{"formula": "gaseous CrOF4", "case": "name: tetrafluorooxochromium", "xc": "ωB97X-D3(BJ)", "q_Hirshfeld(Cr) [e]": 0.92, "q_Hirshfeld(O) [e]": -0.12, "net charge on each F atom from Hirshfeld population analysis [e]": -0.20}
{"formula": "gaseous CrOBr⁻", "case": "quintet, anion of: bromooxochromium", "xc": "ωB97X-D3(BJ)", "q_Hirshfeld(Cr) [e]": 0.12, "q_Hirshfeld(O) [e]": -0.63, "q_Hirshfeld(Br) [e]": -0.49, "spin population (Hirshfeld) of the chromium atom": 3.98, "spin population (Hirshfeld) of the oxygen atom": -0.06, "spin population (Hirshfeld) of the bromine atom": 0.08}